DFT results

harmonic transition-state theory on RPBE//rev-vdW-DF2 gives CH3CH(CH3)OH* → CH3C(CH3)OH* + H* on acac-precovered Ru(0001) (2.5 acac/nm²) (1.59 nm² cell, acac: acetylacetonate) (remark: the barrier may be too high, as the path starts above the reactants' lowest state; may be too fast, as any rise to the separated fragments isn't counted) a log10 of the reaction probability per collision from the gas (300 °C, if the layer doesn't block it) of -16.5.